When tetragonal Ca₈Al (space group I4/mmm) is calculated with r2SCAN, the NN Ca–Ca separation is 3.48 Å and the minimum Ca–Al interatomic distance is 3.62 Å.
When monoclinic V₂MoSe₆ (space group C2/m) is calculated with r²SCAN+rVV10, the minimum V–Se interatomic distance is 2.40 Å and the minimum Mo–Se interatomic distance is 2.55 Å.
We ran r2SCAN on RbAlSiO4 (space group P63) and found that its minimum Si–O interatomic distance is 1.62 Å, its minimum Al–O interatomic distance is 1.74 Å and its minimum Rb–O interatomic distance is 3.04 Å.
When K2ThNpTe4 (space group P2/m) is calculated with r²SCAN+rVV10, the minimum Th–Te interatomic distance is 3.16 Å, the minimum Np–Te interatomic distance is 3.18 Å and the minimum K–Te interatomic distance is 3.46 Å.
When Tl3PmAc2S6 (space group C2/m) is calculated with r²SCAN+rVV10, the minimum Pm–S interatomic distance is 2.84 Å, the minimum Ac–S interatomic distance is 2.98 Å and the minimum Tl–S interatomic distance is 3.21 Å.
We ran r²SCAN+U+rVV10 on trigonal Cs₃AgMn₂Br₉ (space group P-3m1) and found that its minimum Mn–Br interatomic distance is 2.61 Å, its minimum Ag–Br interatomic distance is 2.75 Å and its minimum Cs–Br interatomic distance is 3.77 Å.
We ran r²SCAN+rVV10 on monoclinic La₆P₂SeS₃ (space group C2/m) and found that its minimum La–P interatomic distance is 2.93 Å, its minimum La–S interatomic distance is 2.93 Å and its minimum La–Se interatomic distance is 3.04 Å.
We ran r²SCAN+rVV10 on monoclinic SrCe₅P₆ (space group C2/m) and found that its minimum Ce–P interatomic distance is 2.87 Å and its minimum Sr–P interatomic distance is 3.06 Å.
We ran r2SCAN on orthorhombic Sc₆Ni₅Ru (space group Cmmm) and found that its minimum Sc–Ni interatomic distance is 2.72 Å and its minimum Sc–Ru interatomic distance is 2.74 Å.
We ran r2SCAN on rhombohedral RbNa(BF₄)₂ (space group R-3m) and found that its minimum B–F interatomic distance is 1.39 Å, its minimum Na–F interatomic distance is 2.37 Å and its minimum Rb–F interatomic distance is 2.91 Å.
We ran r²SCAN+rVV10 on Rb2UPuS4 (space group P2/m) and found that its minimum U–S interatomic distance is 2.81 Å, its minimum Pu–S interatomic distance is 2.83 Å and its minimum Rb–S interatomic distance is 3.31 Å.
We ran r2SCAN on orthorhombic Mg₂Pd₃Al (space group Cmmm) and found that its minimum Pd–Al interatomic distance is 2.62 Å and its minimum Mg–Pd interatomic distance is 2.66 Å.
We ran r2SCAN on tetragonal MgZrIr₂ (space group P4/mmm) and found that its minimum Mg–Ir interatomic distance is 2.76 Å and its minimum Zr–Ir interatomic distance is 2.78 Å.
We ran r²SCAN+rVV10 on monoclinic Ba₄SbI₃ (space group P2/c) and found that its minimum Ba–Sb interatomic distance is 3.36 Å and its minimum Ba–I interatomic distance is 3.48 Å.
We ran r2SCAN on Fe6Co (space group I4/mmm) and found that its minimum Fe–Co interatomic distance is 2.45 Å and its NN Fe–Fe separation is 2.47 Å.
We ran r²SCAN+U on inverse spinel NiCo₂O₄ (space group P4₁22) and found that its minimum Co–O interatomic distance is 1.91 Å and its minimum Ni–O interatomic distance is 1.97 Å.